According to PBEsol, BaPdCu5P2 [P4/mmm, #123] has a density of electronic states g(E) within roughly 0.4 eV on either side of the Fermi level of 0.383 states/eV per atom.
At the PBEsol level, a Sc_Ti center in TiNiCuZn [F-43m, #216] (on 1 of 8 sublattice sites) shows a density of electronic states g(E) within roughly 0.4 eV on either side of the Fermi level of 0.695 states/eV per atom.
According to optPBE-vdW, a neutral Ga_i center in InGaNAs [Pmm2, #25] (supercell size: 32 atoms) has a density of electronic states g(E) within roughly 0.4 eV on either side of the Fermi level of 0.161 states/eV per atom.
At the rev-vdW-DF2 level, Ca8La2Y6Te15S [Cm, #8] shows a density of electronic states g(E) within roughly 0.4 eV on either side of the Fermi level of 0.425 states/eV per atom.
According to LDA, a neutral V_Si center (site 2 of 2) in Ti2Si [P31m, #157] (supercell size: 27 atoms) has a density of electronic states g(E) within roughly 0.4 eV on either side of the Fermi level of 0.884 states/eV per atom.
At the AM05 level, a neutral V_Au center (site 2 of 3) in Ca2Au4Ga3Sn [P-4m2, #115] (supercell size: 30 atoms) shows a density of electronic states g(E) within roughly 0.4 eV on either side of the Fermi level of 0.421 states/eV per atom.
According to r²SCAN, Ir2W2PO9 [Cm, #8] (distant dopant pair) has a density of electronic states g(E) within roughly 0.4 eV on either side of the Fermi level of 0.310 states/eV per atom and a defect pairing energy (negative when pairing is favourable) of 0.987 eV.
At the HISS level, a Lu_Sc center in ScRhAu2 [P4/mmm, #123] (on 1 of 8 sublattice sites) shows a density of electronic states g(E) within roughly 0.4 eV on either side of the Fermi level of 0.129 states/eV per atom.
At the AM05 level, a neutral V_Ge center (next to 3 Ni and 6 Ti) in TiNiGe [P31m, #157] (supercell size: 27 atoms) shows a density of electronic states g(E) within roughly 0.4 eV on either side of the Fermi level of 0.846 states/eV per atom.
At the HSE06 level, a neutral Ca vacancy (site 2 of 3) in Ca5In [P4/mmm] (24-atom cell) shows a density of electronic states g(E) within roughly 0.4 eV on either side of the Fermi level of 0.733 states/eV per atom.
According to rVV10, Se substituting for S (site 4 of 5) in ZrMo3S5Te3 [P3m1] (1 in 20) has a density of electronic states g(E) within roughly 0.4 eV on either side of the Fermi level of 0.302 states/eV per atom, a degree of spin polarisation around E_F of 7.25 %, a total magnetic moment per cell of 1.456 μB and a maximum atom-resolved spin moment of 0.159 μB.
At the r²SCAN level, LiTiAlGa [Pmm2, #25] shows a density of electronic states g(E) within roughly 0.4 eV on either side of the Fermi level of 0.359 states/eV per atom.
According to PBEsol, Ru substituting for V in A15 V3Si [Pm-3n] (1 in 24) has a density of electronic states g(E) within roughly 0.4 eV on either side of the Fermi level of 1.123 states/eV per atom.
According to r2SCAN+SOC, a La_Sr center (next to 5 Ga and 2 Ge) in Sr4Ga3Ge [Pmm2, #25] (on 1 of 16 sublattice sites) has a density of electronic states g(E) within roughly 0.4 eV on either side of the Fermi level of 0.626 states/eV per atom.
According to HISS, Bi substituting for Rh in VRh3 [Pm-3m] (1 in 24) (remark: doubtful: the average over energy may be far from the value at the Fermi level itself, and can even change the other way) has a density of electronic states g(E) within roughly 0.4 eV on either side of the Fermi level of 0.407 states/eV per atom.
According to PBEsol, manganese distannide [I4/mcm, #140] has a density of electronic states g(E) within roughly 0.4 eV on either side of the Fermi level of 0.616 states/eV per atom, a degree of spin polarisation around E_F of -25.13 % and a maximum atom-resolved spin moment of 2.260 μB. As measured, MnSn2 (I4/mcm) has an ordered moment of 2.36 μB (CuAl2 (C16) type, for Mn, 77 K, neutron diffraction).
At the r2SCAN+SOC level, a Hf_Ta center (next to 2 Ta and 6 W) in Ta3W13 [Amm2, #38] (on 1 of 6 sublattice sites) shows a density of electronic states g(E) within roughly 0.4 eV on either side of the Fermi level of 0.358 states/eV per atom.
At the r²SCAN level, a W_Pd center in palladium ditelluride [P-3m1, #164] (on 1 of 9 sublattice sites) (remark: doubtful: a missing or small moment may come from starting with too little spin, or none) shows a density of electronic states g(E) within roughly 0.4 eV on either side of the Fermi level of 0.535 states/eV per atom.
At the PBEsol level, a Li_Ge center in tungsten digermanide [I4/mmm, #139] (on 1 of 18 sublattice sites) shows a density of electronic states g(E) within roughly 0.4 eV on either side of the Fermi level of 0.324 states/eV per atom.
According to GFN1-xTB (tight binding), CaMgTi4O8 [Amm2] has a density of electronic states g(E) within roughly 0.4 eV on either side of the Fermi level of 0.963 states/eV per atom, a G_Hill of 79.45 GPa, an isotropic Young's modulus in the Voigt–Reuss–Hill (VRH) scheme of 201.9 GPa, a max. Γ phonon freq. (computed cell) of 665.2 cm⁻¹, a ν_VRH of 0.271 and a longitudinal wave speed c_L in a polycrystal of 6.736 km/s.
According to SG4, V11W2 [R-3m, #166] has a density of electronic states g(E) within roughly 0.4 eV on either side of the Fermi level of 0.985 states/eV per atom.
At the r²SCAN level, a neutral C_i center in Zr2NiAu3Al2 [P3m1, #156] (supercell size: 32 atoms) shows a density of electronic states g(E) within roughly 0.4 eV on either side of the Fermi level of 0.387 states/eV per atom.
According to BLYP, Ga substituting for Ti in α-Ti [P63/mmc] (5.56% Ga) has a density of electronic states g(E) within roughly 0.4 eV on either side of the Fermi level of 1.359 states/eV per atom.
At the OFR2 level, ordered ScTe0.25Se0.75 [Pmmm, #47] shows a density of electronic states g(E) within roughly 0.4 eV on either side of the Fermi level of 0.669 states/eV per atom.